According to HSE06, Cd2HgS3 [P3m1, trigonal] (under -1% of biaxial strain in the (0001) plane ({111} on the underlying cubic axes)) has a theoretical largest energy gap near the Fermi level of 1.321 eV and a theoretical electronic gap between occupied and empty levels of 1.321 eV.

According to PBE0, SiGe [P-3m1] has a theoretical largest energy gap near the Fermi level of 1.579 eV and a theoretical electronic gap between occupied and empty levels of 1.579 eV. Experiment gives Si0.5Ge0.5 (alloy, amorphous) an optical gap of 1.45 eV (film, hydrogenated a-Si,Ge:H, about 50 at.% Ge, glow discharge, Tauc plot).